compound	symmetry	theory	result	observed
TlSCN	Pbcm, orthorhombic	r²SCAN+rVV10	atomic volume 20.8 Å^3/atom	-
Ti3NbAu2C2	P3m1, trigonal	DFT (r2SCAN)	ρ 9.62 g/cm^3; energy relative to competing phases 35 meV/atom; E_coh 5.99 eV per atom; D(E_F) 0.71 per eV per atom	-
KInP2S6	R3, rhombohedral	r²SCAN+rVV10	magnetic moment per atom 0.00 Bohr magnetons per atom	-
RbCuSe	Cmcm	DFT (r2SCAN)	ion-clamped dielectric constant (r²SCAN) 4.24	-
AcOI	P4/nmm, tetragonal	r²SCAN+rVV10	atomic volume 27.8 Å^3/atom	-
MgZn2-type ScRe2	-	r²SCAN+rVV10	calculated band gap 0.00 eV	band gap = 0 eV (MgZn2 type, a metal, no gap)
YI	R-3m, rhombohedral	r²SCAN+rVV10, for the best-conducting or the mean polarisation	lowest plasmon energy (best-conducting or mean polarization) 0.58 eV	-
GeAs2S	Pmmn, orthorhombic	hybrid DFT (HSE06)	calculated band gap 0.51 eV	-